- chlorine-covered silicon (110) surface, reaction P(SiH3)3(g) + Cl* → P(SiH3)2* + SiH3Cl(g) (exchange with a surface group; the two bonds swap partners) at a surface Si atom, 1.25 nm² surface cell: RPBE//r²SCAN+rVV10 (remark: not checked against measurements; includes the strain of a crowded layer) adsorption energy of the reactant before it reacts (negative values mean binding) 0.21 eV, E(separated products) − E(separated reactants) 1.18 eV, pre-desorption reaction energy, from separated reactants to adsorbed products 1.31 eV, energy required to desorb the gaseous product -0.13 eV